First-principles data

Formula & Space group & Case & Theory & Remark & Result & measured \\
\hline
AuCuSb & Pmm2 & (010) surface, 6.3 Å film & PBEsol & - & density of states within about 0.2 eV of the Fermi energy 0.530 states/eV per atom & - \\
pyrite iridium(IV) sulfide & - & ruthenium incorporated on the iridium sublattice, 1 in 8 & PBEsol & - & unit-cell parameter a 5.666 Å; doped-site bond distance d_avg, averaged over the 6 nearest neighbours 2.321 Å; per-atom volume change ΔV/V_0 -0.682 % & - \\
cubic niobium monocarbide & - & - & PET-MAD-S 1.6 (machine-learned potential) & - & G_H 107.9 GPa; Young's modulus E in the Hill approximation 277.3 GPa; elastic constant C11 499.9 GPa; elastic constant C12 72.33 GPa; elastic constant C44 65.70 GPa & shear modulus = 167 GPa (average shear modulus), Young's modulus = 580 GPa, C11 = 620 GPa (rock salt, single crystal), C12 = 200 GPa (rock salt, single crystal), C44 = 150 GPa (rock salt, single crystal) \\
Zr2TiNbN4 & C2/m & (010) surface, 7.9 Å film & PBE & - & workfunction 3.1 eV & - \\
WMoSi4 & P21/m & (010) surface, 4.5 Å film & SevenNet-l3i5 (machine-learned potential) & - & surface formation energy 1.4 J/m2 & - \\
CsI3 (cesium triiodide) & Pnma & (001) surface, 10.1 Å film & PBE & doubtful: it includes the strain energy of another functional's geometry & surface formation energy 0.1 J/m2 & - \\
AlAsGaN & P3m1 & - & PBEsol+D3 & - & density of states within about 0.4 eV of the Fermi energy 0.116 states/eV per atom & - \\
Al2TeSe & - & neutral Se vacancy in a sheet, 36-atom cell & PBEsol & doubtful & IP 5.2 eV & - \\
Mo3Te8W & Imm2 & - & SCAN & - & theoretical largest E_g near the Fermi energy 0.903 eV; theoretical HOMO-LUMO energy gap ΔE_HL 0.903 eV & - \\
AgNiAl & I4mm & Co substituting for Ni, 1 in 9 & r2SCAN & doubtful: it includes the strain energy of another functional's geometry & substitution energy 0.5 eV & - \\
Zr8N5 & P-4m2 & - & LDA & - & density of states within about 0.4 eV of the Fermi energy 0.497 states/eV per atom & - \\
GeO4Sn & I-4m2 & neutral germanium vacancy, 30-atom cell & PBE & - & average displacement of first-nearest-neighbor atoms away from the defect site 0.141 Å; maximum displacement of a host atom from its unrelaxed position 0.796 Å & - \\
B2 nickel monoaluminide & - & (110) surface, 6.1 Å film & PBE & - & average nearest-neighbor distance 2.464 Å; film thickness (nucleus to nucleus) 4.274 Å; separation of the closest pair of atoms 2.417 Å & - \\
S3Sb4Se3 & Pm & neutral sulfur vacancy (site 2 of 6), 40-atom cell, from the pure elements & r2SCAN+rVV10 & doubtful: it includes the strain energy of another functional's geometry & defect formation enthalpy ΔH_f 1.7 eV & - \\
Al6Ga & C2/m & - & PBEsol & - & unit-cell parameter a 9.439 Å; length of lattice vector b 2.859 Å; cell parameter along the c axis 8.559 Å; crystallographic density D_x 3.345 g/cm3; average nearest-neighbor distance 2.837 Å; β angle of the conventional unit cell 95.49 deg & - \\
normal spinel magnesium indium oxide & - & - & r2SCAN & - & highest Γ-point phonon frequency of the simulation cell 596.3 1/cm & - \\
Cd2Se2Te3Zn3 & R3m & - & MACE-MPA-0 (machine-learned potential) & - & G_H 17.35 GPa; Young's modulus E in the Hill approximation 45.84 GPa; elastic constant C11 69.78 GPa; elastic constant C12 30.80 GPa; elastic constant C13 25.55 GPa; elastic constant C33 81.27 GPa & - \\
ferroelectric LiNbO3 & R3c & (11-20) surface, 10.3 Å film & r2SCAN & - & IP 7.3 eV & - \\
MgO2Zn & P3m1 & neutral zinc vacancy (site 1 of 3), 48-atom cell & r2SCAN & - & average displacement of first-nearest-neighbor atoms away from the defect site 0.087 Å; maximum displacement of a host atom from its unrelaxed position 0.103 Å & - \\
zinc blende cadmium sulphide & F-43m & (110) surface, 6.2 Å film & LDA & - & theoretical band-gap energy 1.9 eV & bulk CdS (β, zincblende, F-43m): band gap = 2.5 eV \\
HfO8SiSn2 & C2/m & - & PBE & - & unit-cell parameter a 9.241 Å; length of lattice vector b 6.238 Å; cell parameter along the c axis 4.733 Å & - \\
AlGaInSb3 & Imm2 & (100) surface, 8.9 Å film & PET-OMat-S (machine-learned potential) & - & surface formation energy 0.4 J/m2 & - \\
Ga2InN3 & R3 & arsenic incorporated on the nitrogen sublattice (site 1 of 4), 1 in 12 & SCAN & - & theoretical largest E_g near the Fermi energy 0.921 eV; theoretical HOMO-LUMO energy gap ΔE_HL 0.921 eV & - \\
AuHf2 & I4/mmm & (001) surface, 17.6 Å film & PBE & - & density of states within about 0.2 eV of the Fermi energy 1.122 states/eV per atom & - \\
bct Si & I4/mmm & - & r2SCAN & - & G_H 50.67 GPa; Young's modulus E in the Hill approximation 127.7 GPa; elastic constant C11 152.0 GPa; elastic constant C12 59.10 GPa; elastic constant C13 44.70 GPa; elastic constant C33 199.9 GPa & Si (Fd-3m): shear modulus = 66.6 GPa (isotropic aggregate from single-crystal data), Young's modulus = 165 GPa \\
TiNbO4 & I-4m2 & (100) surface, 7.8 Å film & PBE & doubtful: it includes the strain energy of another functional's geometry & surface formation energy 0.5 J/m2 & - \\
HfZr3O8 & C222 & - & r2SCAN+rVV10 & doubtful: it includes the strain energy of another functional's geometry & E_form -3.8 eV per atom & - \\
NbS3SeW & P3m1 & arsenic incorporated on the selenium sublattice, 25% As & PBE+D3(BJ) & doubtful & density of states within about 0.4 eV of the Fermi energy 0.519 states/eV per atom & - \\
Mo3S4Se4W & P3m1 & neutral molybdenum vacancy (next to 6 Se), 36-atom cell & PBE+D3(BJ) & - & theoretical HOMO-LUMO energy gap ΔE_HL 0.000 eV & - \\
Ge2Sn & Cm & - & PBE+D3(BJ) & - & theoretical band-gap energy 0.0 eV & - \\
Na2SiO3 (sodium metasilicate) & Cm & neutral oxygen vacancy (4-fold site), 36-atom cell, from the pure elements & MACE-MPA-0 (machine-learned potential) & - & defect formation enthalpy ΔH_f 6.3 eV & - \\
LiMg2Sn & Cm & (010) surface, 8.3 Å film & PBE & - & workfunction 3.6 eV & - \\